DFT results

We ran r2SCAN with half a core hole on the mean spectrum of 8 random O atoms in amorphous phase of InGaZnO4 (3 K/ps quench) (defect-free, quenched sample 3, 1 eV broadening, energy scale calibrated to ZnO's measured peak) (remark: not checked against measurements; a learned potential made the glass) and found that its X-ray absorption cross-section σ at O K-edge peak 1 of 2 is 0.99 Mb and its absolute height of the 2nd of 2 peaks in the oxygen K-edge absorption spectrum is 1.01 Mb.

When an O atom (of a hydroxyl; neighbours Ga at 1.91 Å (which has 4 O), Zn at 2.08 Å (5 O), In at 2.57 Å (6 O); H at 0.997 Å; 1.0 Å from the defect) at interstitial H (charge +1; as a hydroxyl; nearest metals Ga at 2.3 Å, Ga at 2.5 Å, Zn at 2.7 Å, Ga at 3.3 Å and In at 3.3 Å) in amorphous In-Ga-Zn oxide (In:Ga:Zn = 2:1:2) (1 eV broadening, energy scale calibrated to ZnO's measured peak) is calculated with r2SCAN with a full core hole (remark: not checked against measurements; a learned potential made the glass; includes a lasting rearrangement of the glass), the X-ray absorption cross-section σ at O K-edge peak 1 of 2 is 1.34 Mb and the absolute height of the 2nd of 2 peaks in the oxygen K-edge absorption spectrum is 0.49 Mb.

When an O atom (neighbours Zn at 1.93 Å (which has 5 O), In at 1.99 Å (5 O), In at 2.11 Å (6 O)) in amorphous In-Zn oxide (In:Zn = 1:1) (defect-free, quenched sample 3, 1 eV broadening, energy scale calibrated to ZnO's measured peak) is calculated with r2SCAN with half a core hole (remark: not checked against measurements; a learned potential made the glass), the X-ray absorption cross-section σ at O K-edge peak 1 of 4 is 0.83 Mb, the absolute height of the 2nd of 4 peaks in the oxygen K-edge absorption spectrum is 1.02 Mb, the absolute height of the 3rd of 4 oxygen K-edge absorption peaks is 0.75 Mb and the O K-edge NEXAFS peak height (absolute cross section, 4th of 4 peaks) is 0.44 Mb.

We ran LAK with a full core hole on r2SCAN geometries on an O atom (neighbours Ga at 1.84 Å (which has 4 O), In at 2.14 Å (4 O), In at 2.26 Å (5 O)) in amorphous In-Ga-Zn-O (In:Ga:Zn = 1:2:1) (defect-free, quenched sample 2, 1 eV broadening, energy scale calibrated to ZnO's measured peak) (remark: not checked against measurements; a learned potential made the glass) and found that its X-ray absorption cross-section σ at O K-edge peak 1 of 3 is 0.98 Mb, its absolute height of the 2nd of 3 peaks in the oxygen K-edge absorption spectrum is 1.02 Mb and its absolute height of the 3rd of 3 oxygen K-edge absorption peaks is 0.29 Mb.